| compound | space group | system | functional | remark | result |
|---|---|---|---|---|---|
| Ba4RhO6 | #139 | La_Ba (6-fold site), 1 in every 12 substituted | r²SCAN+D3(BJ)+SOC | - | density of states within about 0.4 eV of the Fermi level 0.288 states/eV per atom |
| Pd4BiSe | #12 | Pt_Pd (next to 1 Bi, 7 Pd and 3 Se), 1 in every 16 substituted | MS-PBEl | doubtful: it includes the strain energy of another functional's geometry | substitution energy 0.49 eV |
| WTi2SnS8 | #12 | W_i^{0}, supercell size: 36 atoms | GFN1-xTB (tight binding) | - | density of states within about 0.4 eV of the Fermi level 0.713 states/eV per atom |
| Rh3Cu | P-6m2 | (11-20) surface, 8.0 Å film | HSE12 | doubtful: it includes the strain energy of another functional's geometry | surface energy 2.09 J/m2 |
| Fe2TlSe2 | #139 | - | r2SCAN | doubtful: it relaxed to a cell whose proportions differ from the given one's by over 8% | volume 21.7 Å³/atom |
| Sn2GeTe4 | P-1 | Bi substituting for Sn, 1 in 10 | HSE06 | - | density of states within about 0.4 eV of the Fermi level 0.306 states/eV per atom |
| NiSe5SF2 | P1 | - | rev-vdW-DF2 | - | formation energy -0.51 eV/atom |
| CaMgIn | #157 | Ar_i^{0}, 27-atom cell, chemical potentials of the pure elements | r2SCAN | - | formation energy 3.62 eV |
| Ag4Cu | P4/mmm | Mg substituting for Ag (site 5 of 5), 6.25% Mg | HISS | doubtful: differences from other cells or methods may come from unequal k-meshes, smearings or other settings | density of states within about 0.4 eV of the Fermi level 0.224 states/eV per atom |
| CoPt | P-3m1 | (10-10) surface, 6.9 Å film | r2SCAN | doubtful: it includes the strain energy of another functional's geometry | surface energy 1.84 J/m2 |
| LaN2 | I4/mmm | C substituting for N, 4.17% C | r2SCAN | - | lattice constant a 3.746 Å; lattice constant c 6.269 Å; mean distance from the doped site to its nearest neighbour 1.210 Å; change in volume per atom 1.388 % |
| Hf3IrAl3Si2 | P31m | Ge substituting for Si, 1 in 6 | r2SCAN | - | density of states within about 0.4 eV of the Fermi level 0.536 states/eV per atom |